First-principles data

C₃NSi₂Ti₈ in Cm, shear strain of +3% between the [001] and [010] directions | PET-OMat-S (machine-learned potential) | strain energy E_s 4.837 meV per atom | shearing stress (τ) 4.079 GPa